Computed values

r²SCAN+rVV10 run on Tl2SrHgBr6 [R3] finished: electric field gradient (EFG) V_zz at strontium nuclei = 2.13 ×10²¹ V/m², Sr quadrupolar asymmetry parameter η_Q = 0.00, Sr quadrupolar coupling magnitude = 15.7 MHz, maximum strontium nuclear quadrupole resonance (NQR) frequency = 2.62 MHz
r²SCAN+rVV10 run on RaMnSbF [P4/nmm] finished: electric field gradient (EFG) V_zz at antimony nuclei = -3.22 ×10²¹ V/m², Sb quadrupolar asymmetry parameter η_Q = 0.00, Sb quadrupolar coupling magnitude = 42.3 MHz, maximum antimony nuclear quadrupole resonance (NQR) frequency = 12.7 MHz, electric field gradient (EFG) V_zz at fluorine nuclei = 0.114 ×10²¹ V/m², F quadrupolar asymmetry parameter η_Q = 0.00
r2SCAN meta-GGA run on BaSc(AsO4)2 [C2/m] finished: electric field gradient (EFG) V_zz at barium nuclei = -15.0 ×10²¹ V/m², Ba quadrupolar asymmetry parameter η_Q = 0.12, Ba quadrupolar coupling magnitude = 85.5 MHz, maximum barium nuclear quadrupole resonance (NQR) frequency = 42.9 MHz, electric field gradient (EFG) V_zz at scandium nuclei = -1.10 ×10²¹ V/m², Sc quadrupolar asymmetry parameter η_Q = 0.17
r²SCAN+rVV10 run on Cs2PbCdBr6 [Fm-3m] finished: electric field gradient (EFG) V_zz at cesium nuclei = 0.00 ×10²¹ V/m², electric field gradient (EFG) V_zz at lead nuclei = 0.00 ×10²¹ V/m², electric field gradient (EFG) V_zz at cadmium nuclei = 0.00 ×10²¹ V/m², electric field gradient (EFG) V_zz at bromine nuclei = 22.9 ×10²¹ V/m², Br quadrupolar asymmetry parameter η_Q = 0.00, Br quadrupolar coupling magnitude = 171 MHz
r²SCAN+U run on TlNiO3 [Pnma] finished: electric field gradient (EFG) V_zz at thallium nuclei = -14.6 ×10²¹ V/m², Tl quadrupolar asymmetry parameter η_Q = 0.47, electric field gradient (EFG) V_zz at nickel nuclei = 0.44 ×10²¹ V/m², Ni quadrupolar asymmetry parameter η_Q = 0.96, Ni quadrupolar coupling magnitude = 1.71 MHz, maximum nickel nuclear quadrupole resonance (NQR) frequency = 0.978 MHz
r2SCAN meta-GGA run on NaAsTeO6 [P-31c] finished: electric field gradient (EFG) V_zz at sodium nuclei = -0.46 ×10²¹ V/m², Na quadrupolar asymmetry parameter η_Q = 0.00, Na quadrupolar coupling magnitude = 1.17 MHz, maximum sodium nuclear quadrupole resonance (NQR) frequency = 0.585 MHz, electric field gradient (EFG) V_zz at arsenic nuclei = 1.52 ×10²¹ V/m², As quadrupolar asymmetry parameter η_Q = 0.00
r2SCAN meta-GGA run on SrCa2Ti2O7 [P42/mnm] finished: electric field gradient (EFG) V_zz at strontium nuclei = -4.11 ×10²¹ V/m², Sr quadrupolar asymmetry parameter η_Q = 0.60, Sr quadrupolar coupling magnitude = 30.3 MHz, maximum strontium nuclear quadrupole resonance (NQR) frequency = 4.91 MHz, electric field gradient (EFG) V_zz at calcium nuclei = -2.16 ×10²¹ V/m², Ca quadrupolar asymmetry parameter η_Q = 0.82
r2SCAN meta-GGA run on SrRhZn2 [R-3m] finished: electric field gradient (EFG) V_zz at zinc nuclei = 7.33 ×10²¹ V/m², Zn quadrupolar asymmetry parameter η_Q = 0.00, Zn quadrupolar coupling magnitude = 21.6 MHz, maximum zinc nuclear quadrupole resonance (NQR) frequency = 6.48 MHz
r2SCAN meta-GGA run on K2PbZr3O8 [R3m] finished: electric field gradient (EFG) V_zz at lead nuclei = -14.1 ×10²¹ V/m², Pb quadrupolar asymmetry parameter η_Q = 0.00, electric field gradient (EFG) V_zz at zirconium nuclei = 11.3 ×10²¹ V/m², Zr quadrupolar asymmetry parameter η_Q = 0.45, Zr quadrupolar coupling magnitude = 48.0 MHz, maximum zirconium nuclear quadrupole resonance (NQR) frequency = 13.9 MHz
r2SCAN meta-GGA run on Mg3Rh3Ge [R-3m] finished: electric field gradient (EFG) V_zz at magnesium nuclei = 2.50 ×10²¹ V/m², Mg quadrupolar asymmetry parameter η_Q = 0.42, Mg quadrupolar coupling magnitude = 12.0 MHz, maximum magnesium nuclear quadrupole resonance (NQR) frequency = 3.49 MHz, electric field gradient (EFG) V_zz at rhodium nuclei = 4.59 ×10²¹ V/m², Rh quadrupolar asymmetry parameter η_Q = 0.52
r2SCAN meta-GGA run on YSc2IrO8 [Cmmm] finished: electric field gradient (EFG) V_zz at yttrium nuclei = -16.2 ×10²¹ V/m², Y quadrupolar asymmetry parameter η_Q = 0.81, electric field gradient (EFG) V_zz at scandium nuclei = -2.12 ×10²¹ V/m², Sc quadrupolar asymmetry parameter η_Q = 0.33, Sc quadrupolar coupling magnitude = 11.3 MHz, maximum scandium nuclear quadrupole resonance (NQR) frequency = 2.39 MHz
r2SCAN meta-GGA run on HfTiCN [R3m] finished: electric field gradient (EFG) V_zz at hafnium nuclei = 1.43 ×10²¹ V/m², Hf quadrupolar asymmetry parameter η_Q = 0.00, Hf quadrupolar coupling magnitude = 117 MHz, maximum hafnium nuclear quadrupole resonance (NQR) frequency = 25.0 MHz, electric field gradient (EFG) V_zz at titanium nuclei = -0.07 ×10²¹ V/m², Ti quadrupolar asymmetry parameter η_Q = 0.00
r2SCAN meta-GGA run on MgHf5Ir6 [Immm] finished: electric field gradient (EFG) V_zz at magnesium nuclei = 0.25 ×10²¹ V/m², Mg quadrupolar asymmetry parameter η_Q = 0.51, Mg quadrupolar coupling magnitude = 1.19 MHz, maximum magnesium nuclear quadrupole resonance (NQR) frequency = 0.341 MHz
r2SCAN meta-GGA run on Nb3O2Cl5 [Pnnm] finished: electric field gradient (EFG) V_zz at oxygen nuclei = 0.91 ×10²¹ V/m², O quadrupolar asymmetry parameter η_Q = 0.63, O quadrupolar coupling magnitude = 0.564 MHz, maximum oxygen nuclear quadrupole resonance (NQR) frequency = 0.159 MHz
r²SCAN+rVV10 run on ScSe [Cmcm] finished: electric field gradient (EFG) V_zz at scandium nuclei = 2.44 ×10²¹ V/m², Sc quadrupolar asymmetry parameter η_Q = 0.02, Sc quadrupolar coupling magnitude = 13.0 MHz, maximum scandium nuclear quadrupole resonance (NQR) frequency = 2.78 MHz, electric field gradient (EFG) V_zz at selenium nuclei = 4.48 ×10²¹ V/m², Se quadrupolar asymmetry parameter η_Q = 0.27
r2SCAN meta-GGA run on K2NaZnB5O10 [C2/c] finished: electric field gradient (EFG) V_zz at zinc nuclei = 2.44 ×10²¹ V/m², Zn quadrupolar asymmetry parameter η_Q = 0.85, Zn quadrupolar coupling magnitude = 7.19 MHz, maximum zinc nuclear quadrupole resonance (NQR) frequency = 1.95 MHz
r2SCAN meta-GGA run on BaSc2S3 [P-3m1] finished: electric field gradient (EFG) V_zz at barium nuclei = -15.6 ×10²¹ V/m², Ba quadrupolar asymmetry parameter η_Q = 0.00, Ba quadrupolar coupling magnitude = 88.8 MHz, maximum barium nuclear quadrupole resonance (NQR) frequency = 44.4 MHz, electric field gradient (EFG) V_zz at scandium nuclei = 0.26 ×10²¹ V/m², Sc quadrupolar asymmetry parameter η_Q = 0.00
r2SCAN meta-GGA run on Ba12Ag6Sn [Im-3] finished: electric field gradient (EFG) V_zz at tin nuclei = 0.00 ×10²¹ V/m²
r²SCAN+U run on FrCuVF6 [Imma] finished: electric field gradient (EFG) V_zz at vanadium nuclei = -7.53 ×10²¹ V/m², V quadrupolar asymmetry parameter η_Q = 0.09, V quadrupolar coupling magnitude = 9.47 MHz, maximum vanadium nuclear quadrupole resonance (NQR) frequency = 2.03 MHz
r²SCAN+rVV10 run on C20H15NS [P21] finished: electric field gradient (EFG) V_zz at nitrogen nuclei = -5.82 ×10²¹ V/m², N quadrupolar asymmetry parameter η_Q = 0.09, N quadrupolar coupling magnitude = 2.87 MHz, maximum nitrogen nuclear quadrupole resonance (NQR) frequency = 2.22 MHz, electric field gradient (EFG) V_zz at sulfur nuclei = 16.3 ×10²¹ V/m², S quadrupolar asymmetry parameter η_Q = 0.54
r2SCAN meta-GGA run on Sr3IrCu [Pmmn] finished: electric field gradient (EFG) V_zz at copper nuclei = 3.45 ×10²¹ V/m², Cu quadrupolar asymmetry parameter η_Q = 0.94, Cu quadrupolar coupling magnitude = 18.3 MHz, maximum copper nuclear quadrupole resonance (NQR) frequency = 10.4 MHz
r2SCAN meta-GGA run on Sc3CoGa3 [C2/m] finished: electric field gradient (EFG) V_zz at cobalt nuclei = -3.87 ×10²¹ V/m², Co quadrupolar asymmetry parameter η_Q = 0.51, Co quadrupolar coupling magnitude = 39.3 MHz, maximum cobalt nuclear quadrupole resonance (NQR) frequency = 8.19 MHz
r²SCAN+rVV10 run on C10H10ClNO3 [P21] finished: electric field gradient (EFG) V_zz at nitrogen nuclei = -9.90 ×10²¹ V/m², N quadrupolar asymmetry parameter η_Q = 0.04, N quadrupolar coupling magnitude = 4.89 MHz, maximum nitrogen nuclear quadrupole resonance (NQR) frequency = 3.71 MHz, electric field gradient (EFG) V_zz at chlorine nuclei = 35.1 ×10²¹ V/m², Cl quadrupolar asymmetry parameter η_Q = 0.12
r2SCAN meta-GGA run on Ag3Au6In [P21/m] finished: electric field gradient (EFG) V_zz at indium nuclei = -4.24 ×10²¹ V/m², In quadrupolar asymmetry parameter η_Q = 0.65, In quadrupolar coupling magnitude = 79.2 MHz, maximum indium nuclear quadrupole resonance (NQR) frequency = 12.7 MHz
r2SCAN meta-GGA run on Ti3IrGa2 [P4/mmm] finished: electric field gradient (EFG) V_zz at gallium nuclei = -0.24 ×10²¹ V/m², Ga quadrupolar asymmetry parameter η_Q = 0.00, Ga quadrupolar coupling magnitude = 0.999 MHz, maximum gallium nuclear quadrupole resonance (NQR) frequency = 0.500 MHz
r²SCAN+rVV10 run on SnSiP [Cmcm] finished: electric field gradient (EFG) V_zz at tin nuclei = 8.11 ×10²¹ V/m², Sn quadrupolar asymmetry parameter η_Q = 0.95, electric field gradient (EFG) V_zz at silicon nuclei = 1.33 ×10²¹ V/m², Si quadrupolar asymmetry parameter η_Q = 0.48, electric field gradient (EFG) V_zz at phosphorus nuclei = -2.36 ×10²¹ V/m², P quadrupolar asymmetry parameter η_Q = 0.12
r²SCAN+rVV10 run on Ba3LaYS6 [R-3c] finished: electric field gradient (EFG) V_zz at barium nuclei = 4.45 ×10²¹ V/m², Ba quadrupolar asymmetry parameter η_Q = 0.55, Ba quadrupolar coupling magnitude = 25.4 MHz, maximum barium nuclear quadrupole resonance (NQR) frequency = 13.3 MHz, electric field gradient (EFG) V_zz at lanthanum nuclei = -16.7 ×10²¹ V/m², La quadrupolar asymmetry parameter η_Q = 0.00
r2SCAN meta-GGA run on W2Ga5 [P4/mbm] finished: electric field gradient (EFG) V_zz at tungsten nuclei = -23.6 ×10²¹ V/m², W quadrupolar asymmetry parameter η_Q = 0.35
r²SCAN+U+rVV10 run on RaMnCl5 [Cc] finished: electric field gradient (EFG) V_zz at radium nuclei = 8.10 ×10²¹ V/m², Ra quadrupolar asymmetry parameter η_Q = 0.98, electric field gradient (EFG) V_zz at manganese nuclei = -0.96 ×10²¹ V/m², Mn quadrupolar asymmetry parameter η_Q = 0.86, Mn quadrupolar coupling magnitude = 7.67 MHz, maximum manganese nuclear quadrupole resonance (NQR) frequency = 2.08 MHz
r²SCAN+rVV10 run on CrUSe4 [P2/m] finished: electric field gradient (EFG) V_zz at chromium nuclei = -1.68 ×10²¹ V/m², Cr quadrupolar asymmetry parameter η_Q = 0.71, Cr quadrupolar coupling magnitude = 6.09 MHz, maximum chromium nuclear quadrupole resonance (NQR) frequency = 3.29 MHz
r2SCAN meta-GGA run on Ti3Si [Pm-3m] finished: electric field gradient (EFG) V_zz at titanium nuclei = -4.32 ×10²¹ V/m², Ti quadrupolar asymmetry parameter η_Q = 0.00, Ti quadrupolar coupling magnitude = 25.8 MHz, maximum titanium nuclear quadrupole resonance (NQR) frequency = 5.53 MHz, electric field gradient (EFG) V_zz at silicon nuclei = 0.00 ×10²¹ V/m²
r2SCAN meta-GGA run on Ti9S2 [I41/amd] finished: electric field gradient (EFG) V_zz at sulfur nuclei = -1.81 ×10²¹ V/m², S quadrupolar asymmetry parameter η_Q = 0.68, S quadrupolar coupling magnitude = 3.03 MHz, maximum sulfur nuclear quadrupole resonance (NQR) frequency = 1.63 MHz